LiAgCoF6 [Pc] was studied in DFT-r2SCAN, where its energy above competing phases equals 28 meV/atom.
orthorhombic potassium silver copper oxide K2AgCuO4 [Amm2] was studied in r2SCAN+rVV10, where its energy above competing phases equals 27 meV/atom.
Within DFT-r2SCAN, LiAlSi2O6 [Ibam] is found to have an energy above competing phases of 6 meV/atom.
Within DFT-r2SCAN, orthorhombic ordered LiBa0.5Ca0.5I3 [Amm2] is found to have an energy above competing phases of 46 meV/atom.